Ag₃As₃In₂O₁₂ (R3̄c) by HSE06 hybrid DFT => net magnetic moment μ 0.00 Bohr magnetons per atom
tin(IV) dichloride difluoride (I4₁/a) by r2SCAN meta-GGA => cell volume per atom 25.2 Å3/atom